Computed values

Within HSE06, KSbSe2 (P-1) is found to have a calculated band gap of 2.1 eV.
Within r²SCAN+U, rubidium nickel fluoride (P6₃/mmc, hexagonal) (remark: the magnetic order is undecided) is found to have a net magnetization of 0.4 Bohr magnetons per atom. In experiments on RbNiF3 (6H, P63/mmc), the saturation moment per atom is 0.152 μB.
Mn₂NiLi₂O₆ (C2/m, monoclinic) was studied in r2SCAN, where its calculated lowest direct bandgap equals 1.82 eV.
Within r2SCAN, Ga₂SrGe₄ (Cmcm, orthorhombic) is found to have a mean atomic volume of 22 A^3/atom.
Ba2VWO6 (Fm-3m) (transition: Néel) was studied in r²SCAN+U fit to orders, Monte Carlo, where its T_N from exchange constants fitted to spin-configuration energies equals 55 K.
CaIrO3-type iron(III) oxide was studied in r²SCAN+U, where its net magnetization equals 0.0 Bohr magnetons per atom. Experiment gives Fe2O3 (γ, Fd-3m) a saturation moment per atom of 0.46 μB (extrapolated to 0 K).
Within r2SCAN, La4Co4O11 (Pm) is found to have a density of 7.09 g/cm^3, an E_compound − E_competing phases of 55 meV/atom and an E_coh of 5.98 eV/atom.
TaCrBa₂O₆ (Fm3̄m, cubic) was studied in r²SCAN+U, where its density equals 7.66 g/cm^3.
InCo₂Se₄ (P4̄2m, tetragonal) was studied in r2SCAN, where its density equals 5.24 g/cm^3, its E_compound − E_competing phases equals 91 meV/atom, its E_coh equals 3.51 eV/atom and its total DOS at the Fermi energy equals 0.33 per eV per atom.
RhBiTe (Pca2₁, orthorhombic) was studied in PBE, where its E_f equals -0.4 eV/atom.
MnRb₂Cl₅ (P4/mmm, tetragonal) was studied in r²SCANh, where its Eg (r2SCANh) equals 1.92 eV and its difference between the direct and fundamental band gaps (r2SCANh) equals 0.03 eV.
KHgP (P63/mmc) was studied in r2SCAN, where its E_f equals -0.4 eV/atom.